Computed values

crystal	symmetry	method	result
IrPS	No. 198	r²SCAN	K$_0$ 204 GPa
Cu$_3$POSe$_3$	No. 8	HSE	calculated min. direct gap 1.51 eV; calculated band gap including spin-orbit coupling 1.27 eV
BaSrMgTeO6	F-43m	an optimally tuned hybrid (PBE-based)	tuned percentage of short-range HF exchange 26.6 %; spread of the WF selected for tuning 1.63 Å²
Ba$_2$AgInO$_4$	No. 123	r²SCAN	E$_{form}$ -2.06 eV atom⁻¹